First-principles data

PBEsol predicts that CoNiCu3 in Imm2 (at 20 GPa) has a near-Fermi-level density of states (DOS, window half-width ≈ 0.2 eV) of 0.917 states/eV per atom, a spin polarisation in the vicinity of the Fermi level of -58.90 % and a maximum site-projected spin moment of 1.432 Bohr magnetons.
PBEsol gives trigonal Mg3Hg3Se2Te4 in P3m1 a VRH shear modulus G of 12.90 GPa, an isotropic Young's modulus in the Voigt–Reuss–Hill (VRH) scheme of 35.04 GPa, an elastic stiffness constant C11 of 61.02 GPa, an elastic stiffness constant C12 of 36.17 GPa, an elastic stiffness constant C13 of 28.45 GPa and an elastic stiffness constant C33 of 61.71 GPa.
MACE-MPA-0 (machine-learned potential) gives tetragonal barium mercury antimonide BaHgSb2 in P4/nmm (remark: doubtful: it relaxed to a cell whose proportions differ from the given one's by over 8%) a minimum optical phonon frequency ω_min at the Γ point (imaginary modes negative) of -103.6 1/cm.
PBEsol predicts that La2Rh3Zn in R-3m (remark: without LO-TO splitting) has a highest phonon wavenumber at q = 0 (without LO–TO splitting) of 269 1/cm.
HISS gives orthorhombic Nb3Zr2W3 intermetallic in Immm a calculated bandgap energy of 0.00 eV.
optB88-vdW predicts that rhombohedral niobium molybdenum nitride NbMoN2 in R-3m (at 3 GPa) has a near-Fermi-level density of states (DOS, window half-width ≈ 0.2 eV) of 0.693 states/eV per atom and a mean magnitude of the group velocity on the Fermi surface of 5.053 10⁵ m/s.
r2SCAN gives cubic barium strontium scandium oxide Ba2SrScO6 in Fm-3m (at 8 GPa) a V/N of 15.5 Å3/atom.
r2SCAN gives monoclinic ordered Mo0.5W0.5Pt2Si3 in Pm (-3% biaxial strain in the (001) plane) a distance from molybdenum to the furthest atom in its first coordination sphere of 3.008 Å and a perpendicular strain ε⊥ along the (001) normal of 2.487 %.